Rb2BaInAs2 (#26)
functional: r²SCAN+rVV10
Bader partial charge averaged over Rb sites: 0.70 e
Bader partial charge averaged over Ba sites: 1.29 e
Bader partial charge averaged over In sites: 0.18 e
Bader partial charge averaged over As sites: -1.43 e

BaCaAs (#139)
functional: r²SCAN+rVV10
Bader volume averaged over Ba sites: 31.3 Å^3
Bader volume averaged over Ca sites: 17.0 Å^3
Bader volume averaged over As sites: 43.9 Å^3

La5Re2O12 (#12)
functional: r2SCAN meta-GGA
computed smallest direct gap: 0.36 eV
computed electronic band gap Eg with SOC included: 0.27 eV

ZrAuZnGa (#47)
functional: r2SCAN meta-GGA
computed electronic band gap Eg with SOC included: 0.00 eV

C10H18 (#14)
functional: r²SCAN+rVV10
mh* (∥ a): 1.8 mₑ
hole effective mass along b: 3.4 mₑ

Pb2Cu3O2(NO3)2(SeO3)2 (#36)
functional: r²SCAN+rVV10
bulk modulus K: 47 GPa

CoNi2 (#11)
functional: r2SCAN meta-GGA
plasma frequency ωp: 6.72 eV
Fermi-surface rms average of vF: 4.10 ×10⁵ m/s
ρλ: 6.21 ×10⁻¹⁶ Ω m²
ωp,min: 6.30 eV
Drude plasma energy (maximum over directions): 7.30 eV
ρ × λ (best axis): 4.81 ×10⁻¹⁶ Ω m²

Ti5Rh6In (P2/m)
functional: r2SCAN meta-GGA
Ti 3d PDOS at EF (states/eV/Ti atom): 0.65
Rh 4d PDOS at EF (states/eV/Rh atom): 0.29
In 5s PDOS at EF (states/eV/In atom): 0.024
In 5p PDOS at EF (states/eV/In atom): 0.23

MnTaTe5 (#63)
functional: r²SCAN+rVV10
net magnetic moment μ: 0.0 Bohr magnetons per atom

Ba2Mg4InSi3 (#115)
functional: r2SCAN meta-GGA
Ba 5d PDOS at EF (states/eV/Ba atom): 0.29
In 5s PDOS at EF (states/eV/In atom): 0.10
In 5p PDOS at EF (states/eV/In atom): 0.49
Si 3p PDOS at EF (states/eV/Si atom): 0.44

MgCoSn2 (#63)
functional: r2SCAN meta-GGA
computed electronic band gap Eg with SOC included: 0.00 eV

LiP4N7 (#31)
functional: r²SCAN shifted to the HSE06 gap
zero-frequency electronic refractive index: 1.92
high-frequency dielectric constant ε∞: 3.69
refractive index at 589 nm: 1.95
static electronic birefringence: 0.034
Δn(589 nm): 0.036
νd: 46